Computed values

When Ga-site Rh in monoclinic InGaZnO₄ (P2/m) (with its cations ordered, net spin 2 μB at charge 0 and 1 μB at charge -1) is calculated with DD-r2SCAN, the offset ΔQ of the potential energy curve minima for charge states 0 and -1 is 3.50 amu^½ Å and the maximum ionic displacement between the 0 and -1 charge states is 0.21 Å. We ran PBEsol ΔSCF on r2SCAN+rVV10 geometries on a Zr atom (in C6H20HfN3O3Zr; bonded to 2 O and 3 N) of the adsorbed product of the step Hf-O-H* + Zr(NMe2)4 → Hf-O-Zr(NMe2)3* + HNMe2 (earlier: HfCl4 binds at O-H and loses Cl as HCl, then H2O replaces the grafted group's Cl with OH, releasing HCl (three times)) on α-cristobalite SiO₂(101) with 4.9 Q³ silanols/nm² (coverage 0.61 per nm²) (remark: not checked against measurements; the product may have lower forms; less sure for a transition metal in a compound) and found that its core-level Zr 3d5/2 binding-energy shift (relative to Zr bonded to 4 N in gaseous Zr(NMe2)4) is 0.68 eV.